Formula & Space group & Functional & Remark & Ge3Si3N8–C3Si3N8 mixing energy (Pm endmembers as reference) [meV/atom] \\
\hline
Ge2CSi3N8 & Pm & SevenNet-l3i5 (machine-learned potential) & doubtful: the cell and its end members may not have kept one structure & -5.351 \\